| compound | case | method | remark | net Sc deposition per ALD cycle at 200 °C [atoms/nm²] | net Sc deposition per ALD cycle at 300 °C [atoms/nm²] | net Sc deposition per ALD cycle at 400 °C [atoms/nm²] |
|---|---|---|---|---|---|---|
| thermal ALD of ScSi on Sc/Si-terminated ScSi(010) (axes c < a < b) from ScCp2Cl, then SiH2I2 | doses: 10 Pa for 2 s then 100 Pa for 10 s, with 5 s purges | a mean-field microkinetic model on rev-vdW-DF2 (worse than guessing on published processes) | this model missed its lab check; the model has no silicide that is richer in Si; the model has no sink for the precursor's carbon, so any that stays limits growth; some by-products' volatility is assumed; no growth of ScSi, with solid SiC favoured; that may be false, as this functional puts deposition too far uphill | 0.00 | 0.00 | 0.00 |